Computed values

a mean-field microkinetic model on r2SCAN+rVV10//rev-vdW-DF2 (worse than guessing on published processes) gives thermal ALD of Ir on Ir(111) from IrCl(CO)3, then O2, then NH3 (doses: 10 Pa for 2 s then 100 Pa for 10 s then 100 Pa for 10 s, with 5 s purges) (remark: this model missed its lab check; the model has no sink for the precursor's carbon, so any that stays limits growth; no growth of Ir; that may be false, as this functional puts deposition too far uphill) a net Ir loading per cycle at T = 200 °C of 0.061 atoms/nm².
a mean-field microkinetic model on optB88-vdW//rev-vdW-DF2 (worse than guessing on published processes) gives thermal ALD of IrSi on Si-terminated IrSi(011) (axes b < a < c) from Ir(acac)(CO)2, then SiHCl3, then H2 (doses: 10 Pa for 2 s then 100 Pa for 10 s then 100 Pa for 10 s, with 5 s purges, acac: acetylacetonate) (remark: this model missed its lab check; growth from the precursor alone may be false; the precursor already loosens a ligand as it lands; the model has no sink for the precursor's carbon, so any that stays limits growth; saturation is unsure, as dense layers rebuild the surface; no growth of IrSi, with solid SiO2 favoured; that may be false, as this functional puts deposition too far uphill) a net Ir loading per cycle at T = 100 °C of 0.00 atoms/nm² and a net Si loading per cycle at T = 100 °C of 0.00 atoms/nm².